Calculated properties

Hf3N2O3 [Cmcm, orthorhombic]
functional: PBEsol
ρ: 9.279 g/cc
average nearest-neighbour interatomic distance: 2.076 Å
a: 4.014 Å
mean distance d_avg of the 6 nearest atoms from the Hf site: 2.123 Å

NbP [I41md]
functional: PBE
ρ: 6.423 g/cc
average nearest-neighbour interatomic distance: 2.543 Å
a: 3.348 Å
unit cell dimension c: 11.43 Å
mean distance d_avg of the 6 nearest atoms from the Nb site: 2.547 Å
experiment: density 6.5 g/cm³ (tetragonal, 298 K), a = 3.325, c = 11.38 Å (NbP type, room-temperature phase)

germanium difluoride (GeF2) [Pnma, orthorhombic]
functional: PBE
remark: doubtful
ρ: 3.471 g/cc
a: 6.885 Å
unit cell dimension c: 8.776 Å
mean distance d_avg of the 7 nearest atoms from the Ge site: 2.554 Å
experiment: GeF2 (orthorhombic, P212121): density 3.64 g/cm³ (298 K)

ZnSnSe2 [P4/mmm, tetragonal]
functional: PBE
ρ: 6.511 g/cc
average nearest-neighbour interatomic distance: 3.010 Å
a: 3.532 Å
unit cell dimension c: 6.994 Å
mean distance d_avg of the 14 nearest atoms from the Se site: 3.252 Å

AlGaIn2S6 [Cm, monoclinic]
functional: PBEsol
ρ: 3.954 g/cc
average nearest-neighbour interatomic distance: 2.382 Å
a: 13.06 Å
length of lattice vector b: 3.654 Å
unit cell dimension c: 10.01 Å
lattice parameter β (conventional cell): 114.1 degrees

NaLaAlTaO6 [F-43m]
functional: PBEsol
ρ: 6.773 g/cc
average nearest-neighbour interatomic distance: 2.060 Å
a: 7.702 Å
mean distance d_avg of the 6 nearest atoms from the Al site: 1.884 Å

LaGeAlTiO6 [F-43m]
functional: PBEsol
ρ: 5.792 g/cc
average nearest-neighbour interatomic distance: 2.040 Å
a: 7.597 Å
mean distance d_avg of the 12 nearest atoms from the Ge site: 2.686 Å

TiO2 [P63/mmc]
functional: PBEsol
ρ: 1.822 g/cc
average nearest-neighbour interatomic distance: 1.808 Å
a: 5.907 Å
unit cell dimension c: 9.632 Å
mean distance d_avg of the 4 nearest atoms from the Ti site: 1.808 Å
experiment: TiO2 (tetragonal): density 4.25 g/cm³ (theoretical (fully dense))

L10 PtNi, AFM, alternating (100) planes
functional: PBEsol
ρ: 16.55 g/cc
average nearest-neighbour interatomic distance: 2.594 Å

Sb2GaAlN4 [P3m1, trigonal]
functional: PBEsol
ρ: 5.750 g/cc
average nearest-neighbour interatomic distance: 2.021 Å
a: 3.206 Å
unit cell dimension c: 25.70 Å
mean distance d_avg of the 4 nearest atoms from the Sb site: 2.329 Å

AuCs3Se [P6_3/mmc, hexagonal]
functional: r2SCAN
ρ: 4.047 g/cc
average nearest-neighbour interatomic distance: 3.540 Å
a: 8.427 Å
unit cell dimension c: 9.002 Å
mean distance d_avg of the 6 nearest atoms from the Se site: 3.371 Å

PbHg2S2Se [P3m1]
functional: PBE
ρ: 6.653 g/cc
average nearest-neighbour interatomic distance: 2.677 Å
a: 4.377 Å
unit cell dimension c: 11.31 Å
mean distance d_avg of the 4 nearest atoms from the Hg site: 2.668 Å